Crystal & Theory & Remark & Log10 of an upper bound on the high-pressure rate constant in s⁻¹ (300 °C) & Log10 of an upper bound on the high-pressure rate constant in s⁻¹ (400 °C) \\
\hline
gas-phase reaction WCl5(NMe2) → WCl5 + NMe2 & a collision-limit estimate on CCSD(T)//PBE0-D3(BJ) & not checked against measurements; spin-orbit coupling is treated only roughly & -0.4 & 2.5 \\